Simulation summary

compound; case; theory; remark; log10 of the Eyring rate per bond in s⁻¹ (80 °C, 1 mol/L of etchant)
cleavage of the Ge–Ge bond in the Ge cluster model GeH2(GeH3)-GeH3 by aqueous HF2⁻; reactants plus 3 explicit H2O, etchant conc. 1 M, direct non-adduct route; LC-ωPBE-D3(BJ)/SMD//B3LYP-D4; "this method missed its lab check; the change with temperature is unreliable; a lower path may exist; ωB97M-V's barriers for Ge and SiGe are far above those from measured etch rates"; -12.3